ωB97M-V without VV10//ωB97X-D3(BJ) gives gaseous Fe(OH)2 (name: dihydroxoiron) a μ of 1.44 D.
PBE0-D3(BJ) gives gaseous [In(NCO)3]2 an electric dipole moment of 0.94 D, an E_HOMO of -8.98 eV, a theoretical ε_LUMO − ε_HOMO of 6.36 eV, a zero-point vibrational energy (ZPVE) of 211.5 kJ mol⁻¹, a molar entropy under standard conditions of pressure, 298 K of 720 J/(mol K) and a harmonic wavenumber of the strongest infrared band of 2326 1/cm.
PBE0-D3(BJ) predicts that gaseous Y(MeCp)3 has an electric dipole moment of 0.79 D, an E_HOMO of -5.45 eV, a theoretical ε_LUMO − ε_HOMO of 4.28 eV, a zero-point vibrational energy (ZPVE) of 877.7 kJ mol⁻¹, a molar entropy under standard conditions of pressure, 298 K of 585 J/(mol K) and a harmonic wavenumber of the strongest infrared band of 786 1/cm.
PBE0-D3(BJ) gives gaseous AlMeCl2(AsH3) an electric dipole moment of 4.67 D, an E_HOMO of -8.09 eV, a theoretical ε_LUMO − ε_HOMO of 7.15 eV, a zero-point vibrational energy (ZPVE) of 165.9 kJ mol⁻¹, a molar entropy under standard conditions of pressure, 298 K of 422 J/(mol K) and a harmonic wavenumber of the strongest infrared band of 527 1/cm.
ωB97M-V without VV10//ωB97X-D3(BJ) gives gaseous IrI3 (name: iridium triiodide) (remark: a ground state's spin is unsure) a μ of 0.79 D.
scalar-relativistic r2SCAN gives the rubidium–xenon neutral-atom pair in isolation (lowest electronic state found, positive if the Xe end is positive) a dipole moment at a separation of 0.7 Å of -1.50 D, a dipole moment at a separation of 0.8 Å of -0.94 D, a dipole moment at a separation of 0.9 Å of -0.77 D, a dipole moment at a separation of 1 Å of -0.81 D, a dipole moment at a separation of 1.1 Å of 0.84 D and a dipole moment at a separation of 1.2 Å of 0.55 D.
ωB97M-V without VV10//ωB97X-D3(BJ) gives gaseous ZnCl2(SMe2) (name: dichloro(dimethyl sulfide)zinc) a μ of 6.14 D.
PBE0-D3(BJ) gives gaseous YCl3(py) (py: pyridine) an electric dipole moment of 8.37 D, an E_HOMO of -8.35 eV, a theoretical ε_LUMO − ε_HOMO of 5.75 eV, a zero-point vibrational energy (ZPVE) of 247.0 kJ mol⁻¹, a molar entropy under standard conditions of pressure, 298 K of 474 J/(mol K) and a harmonic wavenumber of the strongest infrared band of 360 1/cm.
PBE0-D3(BJ) predicts that gaseous BMeCl2 has an electric dipole moment of 1.44 D, an E_HOMO of -8.96 eV, a theoretical ε_LUMO − ε_HOMO of 7.67 eV, a zero-point vibrational energy (ZPVE) of 112.8 kJ mol⁻¹, a molar entropy under standard conditions of pressure, 298 K of 309 J/(mol K) and a harmonic wavenumber of the strongest infrared band of 1038 1/cm.
PBE0-D3(BJ) gives gaseous cyclo[CH2CHCHCH2CHCHCHCH] a dipole moment μ of 0.06 D, an E_HOMO of -6.85 eV, a theoretical HOMO–LUMO separation of 6.46 eV, a zero-point vibrational energy (ZPVE) of 411.5 kJ mol⁻¹ and a molar entropy in the standard state at 298 K of 342 J/(mol K).
ωB97X-D3(BJ) predicts that gaseous MoO(SiCl3)Cl3 has a dipole moment μ of 0.67 D.
scalar-relativistic r2SCAN predicts that an isolated pair of neutral C and V atoms (lowest electronic state found, positive if the V end is positive) has a dipole moment at a separation of 0.8 Å of 0.62 D, a dipole moment at a separation of 0.9 Å of 2.72 D, a dipole moment at a separation of 1 Å of 1.89 D, a dipole moment at a separation of 1.1 Å of 3.25 D, a dipole moment at a separation of 1.2 Å of 4.20 D and a dipole moment at a separation of 1.3 Å of 4.88 D.
ωB97M-V without VV10//ωB97X-D3(BJ) predicts that gaseous ZnCl(OAc) (name: (acetato)chlorozinc) has a μ of 3.56 D.
ωB97X-D3(BJ) gives gaseous W(CH3O)(OH)F4 a dipole moment μ of 4.68 D.
ωB97M-V without VV10//ωB97X-D3(BJ) predicts that gaseous Si(SiMe3)Cl3 (name: trichloro(trimethylsilyl)silane) has a μ of 3.04 D.
scalar-relativistic r2SCAN gives the gallium–ruthenium neutral-atom pair in isolation (lowest electronic state found, positive if the Ru end is positive) a dipole moment at a separation of 1.3 Å of 1.94 D, a dipole moment at a separation of 1.4 Å of 1.73 D, a dipole moment at a separation of 1.5 Å of 1.43 D, a dipole moment at a separation of 1.6 Å of 1.42 D, a dipole moment at a separation of 1.8 Å of 1.49 D and a dipole moment at a separation of 2 Å of 1.51 D.